Calculated properties

Formula & Space group & Method & Remark & Magnetization M [μB/atom] \\
\hline
triclinic Ni17Rh2O20 & P1 & r²SCAN+U & - & 0.05 \\
corundum iridium sesquioxide & - & r²SCAN & - & 0.00 \\
hexagonal ScRhGe & P-62m & r²SCAN & - & 0.00 \\
K2Li4SrGe8Si16P24 & P4/m & r²SCAN & - & 0.00 \\
Ba3Lu4O9 & R3 & r²SCAN & - & 0.00 \\
tetragonal NaTi4Ta14Re16Bi4 & P4/mmm & r²SCAN & - & 0.00 \\
tetragonal Mn3O & P4/nmm & r²SCAN & the magnetic order is undecided & 1.11 \\
orthorhombic Rb3Pd9Ge4Si2 & Imma & r²SCAN & - & 0.00 \\
hexagonal NdSiC6 & P6/mmm & r²SCAN+D4 & 4f moments left out & 0.00 \\
rhombohedral Sc6Ti7N12 & R-3 & r²SCAN & - & 0.00 \\
rhombohedral Pd4Ag3Hg & R-3m & r²SCAN & - & 0.00 \\
cubic CaPdCu4 & F-43m & r²SCAN & - & 0.00 \\